Computed values

monoclinic BiNbO4 (010) (P2/c), d_slab = 11.5 Å by DFT (PBE) => average nearest-neighbor distance 1.978 angstrom, z_max − z_min of the slab's atomic positions 10.37 angstrom, separation of the closest pair of atoms 1.817 angstrom
rhombohedral AlCu (10-10) (R-3m), d_slab = 5.6 Å by DFT (PBEsol) => average nearest-neighbor distance 2.483 angstrom, z_max − z_min of the slab's atomic positions 4.764 angstrom, separation of the closest pair of atoms 2.439 angstrom